Formula, Space group, measured, Theory, Result
Sc2Fe3Al, R-3m, -, r²SCAN, volumetric mass density 5.14 g/cm3; energy above the lowest-energy combination of other phases 14 meV/atom; energy of cohesion 4.53 eV per atom; N(E_F) 0.61 per eV per atom
Ba2EuCu3O7, "Pmmm, #47", -, r²SCAN, volumetric mass density 6.95 g/cm3; energy above the lowest-energy combination of other phases 1 meV/atom; energy of cohesion 4.84 eV per atom; N(E_F) 0.23 per eV per atom
ScMo2O6, "P2_1, #4", -, r²SCAN+U, volumetric mass density 5.28 g/cm3; energy above the lowest-energy combination of other phases 33 meV/atom
ordered Cs1.5Na0.5S, "P2_1/m, #11", -, r²SCAN+rVV10, volumetric mass density 3.98 g/cm3; energy above the lowest-energy combination of other phases 17 meV/atom; energy of cohesion 2.89 eV per atom
Ba(BF4)2, C2/m, -, r²SCAN, volumetric mass density 3.73 g/cm3; energy above the lowest-energy combination of other phases -87 meV/atom; energy of cohesion 5.45 eV per atom
Y2Ge, "Cmcm, #63", -, r²SCAN+rVV10, volumetric mass density 5.28 g/cm3; energy above the lowest-energy combination of other phases 80 meV/atom; energy of cohesion 5.01 eV per atom; N(E_F) 0.27 per eV per atom
B2 calcium oxide, -, CaO (Fm-3m): density = 3.32 g/cm³ (theoretical density), r²SCAN, volumetric mass density 3.81 g/cm3; energy above the lowest-energy combination of other phases 477 meV/atom
Sr8AuN4, "R-3m, #166", -, r²SCAN+rVV10, volumetric mass density 4.34 g/cm3; energy above the lowest-energy combination of other phases -2 meV/atom; energy of cohesion 3.70 eV per atom; N(E_F) 0.22 per eV per atom
Ca4Ta2O9, P-3c1, -, r²SCAN, volumetric mass density 5.49 g/cm3; energy above the lowest-energy combination of other phases 16 meV/atom; energy of cohesion 6.63 eV per atom
CuSnIrS4, "P4_122, #91", -, r²SCAN+rVV10, volumetric mass density 6.42 g/cm3; energy above the lowest-energy combination of other phases -73 meV/atom; energy of cohesion 4.51 eV per atom
harmunite (calcium ferrite), -, density = 4.68 g/cm³, r²SCAN+U, volumetric mass density 4.80 g/cm3; energy above the lowest-energy combination of other phases -8 meV/atom
GdIr, "Cmcm, #63", -, r²SCAN, volumetric mass density 13.25 g/cm3; energy of cohesion 6.32 eV per atom; N(E_F) 0.21 per eV per atom
ordered Mg0.75Cd0.25O, "Pmn2_1, #31", -, r²SCAN+rVV10, volumetric mass density 4.07 g/cm3; energy above the lowest-energy combination of other phases 130 meV/atom; energy of cohesion 4.74 eV per atom
Na5Ag2Tl5, "R-3m, #166", -, r²SCAN, volumetric mass density 7.30 g/cm3; energy of cohesion 1.89 eV per atom; N(E_F) 0.40 per eV per atom
K3SbSe3, "P2_13, #198", -, r²SCAN+rVV10, volumetric mass density 3.45 g/cm3; energy above the lowest-energy combination of other phases -93 meV/atom; energy of cohesion 3.08 eV per atom
NaErTi2O6, "Pmn2_1, #31", -, r²SCANh, volumetric mass density 5.90 g/cm3; energy above the lowest-energy combination of other phases -3 meV/atom